Formula & Space group & Functional & Result \\
\hline
EuAu2Si2 & I4/mmm & r2SCAN & Si–Si nearest-neighbor distance 2.33 Å; minimum Au–Si interatomic distance 2.57 Å; minimum Eu–Si interatomic distance 3.29 Å \\
HfTa2N4 & Cmcm & r2SCAN & density of states at the Fermi level 0.36 per eV per atom \\